DFT results

Calculations on Sb4AsTe7 (P-3m1, no. 164) with DFT (r2SCAN) (remark: doubtful: it includes the strain energy of another functional's geometry) yield a ΔH_f of -0.05 eV/atom. With hybrid DFT (HSE06), we obtain for BaFeRhAs2 (I-4m2, no. 119) (remark: doubtful: it includes the strain energy of another functional's geometry) a ΔH_f of -0.53 eV/atom. Calculations on a neutral Ta vacancy (next to 1 Ta, 3 Ti and 12 V) in TiTa3V8 (P3m1) (36-atom cell, from the pure elements) with DFT (r2SCAN) yield a formation energy E_f of 5.53 eV. With hybrid DFT (HSE06), we obtain for a neutral Se-on-Hg antisite (site 1 of 4) in ordered Mg0.2Hg0.8Se0.2Te0.8 (Imm2, no. 44) (30-atom simulation cell, with respect to the elemental phases) (remark: doubtful: it includes the strain energy of another functional's geometry) a formation energy E_f of 1.83 eV. With MACE-MPA-0 (machine-learned potential), we obtain for AgCuAl2Te4 (I-42m, no. 121) a mean atomic volume of 29.9 Å³ per atom. With MACE-MPA-0 (machine-learned potential), we obtain for a neutral Co-on-Fe antisite (site 1 of 2) in ZrFeCo2 (C2/m, no. 12) (36-atom simulation cell, with respect to the elemental phases) a formation energy E_f of 0.03 eV. With DFT-PBEsol, we obtain for Ba5Mg (C2/m, no. 12) a Debye characteristic temperature from elastic data of 118.5 K. With DFT-PBEsol, we obtain for the (001) surface of RhPt2Bi4 (C2/m) (18.2 Å film) a γ_surf of 1.13 J/m^2. With MS-PBEl, we obtain for BaAgZn2 (R-3m) a DOS near E_F (about ±0.2 eV) of 0.625 states/eV per atom and a mean Fermi velocity ⟨v_F⟩ of 5.344 10⁵ m/s. With hybrid DFT (HSE06), we obtain for the (100) surface of Cs2CdAsH (P2_1/m, no. 11) (14.5 Å thin film) an IP of 2.43 eV. Calculations on a neutral Hf-site vacancy in ScHf2Co4Si4 (C2/m, no. 12) (supercell size: 33 atoms) with hybrid DFT (HSE06) yield a DOS near E_F (about ±0.4 eV) of 0.421 states/eV per atom. With DFT-PBEsol, we obtain for the (110) surface of Sr2OTe (Cmcm) (12.2 Å film) an IP of 4.37 eV. Calculations on Nb2GaN (P6_3/mmc, no. 194) with DFT (r2SCAN) yield a theoretical band gap E_g of 0.00 eV. With TPSS, we obtain for the (010) surface of InAlN2 (Pna21) (10.0 Å film) (remark: doubtful: it includes the strain energy of another functional's geometry) a γ_surf of 1.83 J/m^2. Calculations on a (010) film of ytterbium fluoride (roughly 10 Å in thickness, outermost F sites occupied by Br) with N12 (remark: doubtful: the result may owe much to the strain of another method's geometry) yield a vacuum work function of 5.09 eV. With hybrid DFT (HSE06), we obtain for Ti3GaC (Cmcm) a ΔH_f of -0.79 eV/atom. Calculations on BiSb3P4S4 (P1, no. 1) with evGW@r2SCAN yield a theoretical band gap E_g of 1.76 eV. With WC, we obtain for the (100) surface of YTe2 (P4/nmm, no. 129) (19.7 Å thin film) (remark: doubtful: it includes the strain energy of another functional's geometry) a γ_surf of 0.50 J/m^2. Calculations on C incorporated on the N sublattice (site 2 of 3) in Ga6Al2N3As5 (P1, no. 1) (substitution level 1/6) with r2SCAN+D3(BJ) yield an energy of substitution of 1.96 eV. With HSE03, we obtain for BaCo2S3 (Cmcm, no. 63) a largest on-site spin moment of 2.427 μB. Calculations on Ba4TeSeH4 (Cmmm, no. 65) with hybrid DFT (HSE06) yield a bulk modulus K of 34 GPa. With hybrid DFT (HSE06), we obtain for Cr2MoVN4 (P-6m2) a theoretical band gap E_g of 0.00 eV. With hybrid DFT (HSE06), we obtain for the (010) surface of CuNiSbS3 (P2_12_12_1, no. 19) (11.1 Å thin film) a theoretical band gap E_g of 1.19 eV. With HSEsol, we obtain for Cu substituting for V (site 1 of 3) in V5S8 (C2/m) (1 in 10) a DOS near E_F (about ±0.4 eV) of 0.085 states/eV per atom, a spin polarization ratio near the Fermi energy of 30.11 %, a M_tot per cell of 10 μB and a largest on-site spin moment of 1.866 μB.